DFT results

When BaTaO3 (Pm-3m) (+2% biaxial strain in the (111) plane, other dimensions held) is calculated with r²SCAN+rVV10, the DOS near EF (about ±0.2 eV) is 0.244 states/eV per atom, the E(ε) − E(0) is 13.92 meV atom⁻¹ and the mean in-plane stress (negative in compression) is 8.255 GPa.
We ran PBE+D3(BJ) on Mo1 S2 Se6 W3 (P3m1) (under uniaxial strain of -3% in the [1-100] direction, other dimensions fixed) and found that its calculated direct band gap is 1.218 eV.
We ran DFT (r2SCAN) on AlAsO4 (aluminum arsenate) (I-4) ((001) in-plane biaxial strain of +1.6%) and found that its calculated direct band gap is 5.059 eV.
We ran DFT (PBE) on Pd2Ge (P63/mmc) and found that its cell parameter a is 4.319 angstrom, its unit cell dimension c is 5.696 angstrom, its mass density is 10.30 g/cm³ and its average nearest-neighbor distance is 2.612 angstrom. Experiment gives Pd2Ge (Fe2P type, P-62m) a density of 10.69 g/cm³ (X-ray density).